[LAK on r²SCAN geometries] amorphous InGaZnO4 of low density (4.75 g/cm³), O atom (bonded to 1 In and 2 Ga; 3.06 Å from the defect) at an O vacancy (charge 0; the missing O was bonded to 1 In and 2 Ga; nearest metals Ga at 1.5 Å, In at 1.9 Å, Ga at 2.7 Å, Zn at 3.2 Å and Zn at 3.3 Å) (remark: such values missed their lab check; a learned potential made the glass): ¹⁷O NMR quadrupolar coupling parameter C_Q = 3.92 MHz
[r2SCAN] amorphous indium gallium zinc oxide with an atomic ratio of In:Ga:Zn = 1:3:2, O atom (bonded to 2 Ga and 1 Zn; 2.88 Å from the defect) at an O vacancy holding one H (charge -1; as H on metal; the missing O was bonded to 2 In and 1 Ga; nearest metals Ga at 1.8 Å, In at 1.8 Å, In at 2.0 Å, Ga at 3.2 Å and Ga at 3.2 Å) (remark: such values missed their lab check; a learned potential made the glass; it may ionize in a larger cell; metals trap two of the electrons, and in HSE06 such forms are almost never as stable as charge +1): ¹⁷O NMR quadrupolar coupling parameter C_Q = -4.38 MHz, EFG asymmetry parameter η = 0.58